Computed values

Au(001) on CaTiO3(100) (orthorhombic perovskite structure) was studied in r²SCAN+rVV10 (remark: this method failed a lab check: a work of adhesion's change between two substrates), where its work of separation equals 0.82 J/m², its work of adhesion (at most twice the metal's surface energy) equals 0.82 J/m² and its contact angle equals 114 degrees.
Within r²SCAN+rVV10, P-4m2 HgCdTe2(001) [zincblende (100)] on Pnnm RuSb2(101) is found to have a work of separation of 0.88 J/m², a shortest distance across of 2.75 Å and an interface dipole of -0.06 eV.
AlSb(110) [F-43m] deposited on AgInSe₂(110) [I-42d], coincidence cell 2 was studied in r²SCAN+rVV10, where its work of separation equals 1.27 J/m², its shortest distance across equals 2.40 Å and its interface dipole equals -0.14 eV.
Ti₂AlN(0001) [P6₃/mmc] deposited on Si₃N₄(10-10) [P6₃/m] was studied in r²SCAN+rVV10 (remark: this method failed a lab check: work of separation), where its work of separation equals 4.06 J/m².